DFT results

crystal, system, method, remark, thermochemical threshold at 0 K [eV]
gas-phase dissociative electron attachment e⁻ + Si(iPr)F3 → Si(iPr)F2⁻ + F, -, B2GP-PLYP-D3(BJ)//ωB97X-D3(BJ), not checked against measurements, 5.37
the gas-phase ion-pair formation e⁻ + MoCl4(NCMe) → MoCl3(NCMe)⁺ + Cl⁻ + e⁻, NCMe: acetonitrile, r²SCAN-D4//ωB97X-D3(BJ), not checked against measurements, 6.75
the gas-phase dissociative ionization e⁻ + CH2FCHF → C2H3F⁺ + F + 2 e⁻, "parent molecule: 1,2-difluoroethyl radical", r²SCAN-D4//ωB97X-D3(BJ), not checked against measurements, 12.18
gas-phase electron-impact dissociative ionization GeBr2 + e⁻ → Br⁺ + GeBr + 2e⁻, -, B2GP-PLYP-D3(BJ)//ωB97X-D3(BJ), not checked against measurements, 15.10
the gas-phase ion-pair formation e⁻ + HfCl2(NH3) → HfCl(NH3)⁺ + Cl⁻ + e⁻, -, r²SCAN-D4//ωB97X-D3(BJ), not checked against measurements, 7.33
OH⁻ formation from HfF2(OH) by gas-phase DEA with loss of neutral HfF2, -, r²SCAN-D4//ωB97X-D3(BJ), not checked against measurements; the spin-orbit correction may lower a closed shell slightly too much, 4.09
gas-phase dissociative ionization e⁻ + Ir(OMe)3 → Ir(OMe)2⁺ + OCH3 + 2 e⁻, -, r²SCAN-D4//ωB97X-D3(BJ), not checked against measurements, 10.05
gas-phase electron-impact dissociative ionization CHF2CF2CH2F + e⁻ → CHF2⁺ + CH2FCF2 + 2e⁻, "parent molecule: 1,1,2,2,3-pentafluoropropane", ωB97M-V//ωB97X-D3(BJ), -, 12.57
dissociative electron attachment to gas-phase SiCl(NH3) producing SiCl⁻ and NH3, -, r²SCAN-D4//ωB97X-D3(BJ), not checked against measurements, -0.41
electron-induced heterolytic cleavage GeCl2(C2H4) → GeCl(C2H4)⁺ + Cl⁻ in the gas phase, -, CCSD(T)//ωB97X-D3(BJ), not checked against measurements, 7.19
the gas-phase dissociative electron attachment e⁻ + SnH3F → SnH2F⁻ + H, -, PBE0-D3(BJ)//ωB97X-D3(BJ), not checked against measurements, 0.77
gas-phase dissociative ionization e⁻ + Mo(EtCp)(CO)2(NO) → Mo(CO)2(NO) + EtCp⁺ + 2 e⁻, -, ωB97M-V//ωB97X-D3(BJ), not checked against measurements; the double hybrid and the other functionals disagree; a ground state's spin is unsure, 13.06
the gas-phase dissociative electron attachment e⁻ + SiH2(C2H4) → SiH2⁻ + C2H4, -, ωB97M-V//ωB97X-D3(BJ), not checked against measurements, 0.90
SiCl3⁻ formation from Hf(SiCl3)Cl3 by gas-phase DEA with loss of neutral HfCl3, -, r²SCAN-D4//ωB97X-D3(BJ), not checked against measurements, -0.10
gas-phase dissociative electron attachment e⁻ + Si2 → Si⁻ + Si, parent molecule: disilicon, r²SCAN-D4//ωB97X-D3(BJ), not checked against measurements, 1.82
gas-phase negative ion formation via e⁻ + AsO2F → AsOF + O⁻, -, PBE0-D3(BJ)//ωB97X-D3(BJ), not checked against measurements, 1.23